When an O atom (neighbours Zn at 1.83 Å (which has 3 O), Ga at 1.84 Å (4 O), In at 2.15 Å (6 O); 3.07 Å from the defect) at an O vacancy (charge +2; the missing O was bonded to 1 Ga and 3 Zn; nearest metals Ga at 2.3 Å, Zn at 2.6 Å, Zn at 3.1 Å, Zn at 3.5 Å and Ga at 3.6 Å) in low-density amorphous structure of InGaZnO4 at 5.53 grams per cubic centimetre is calculated with LAK on r2SCAN geometries (remark: such values missed their lab check; a learned potential made the glass), the ¹⁷O quadrupole coupling constant (C_Q) is 3.60 MHz and the asymmetry parameter of the nuclear quadrupole interaction is 0.66.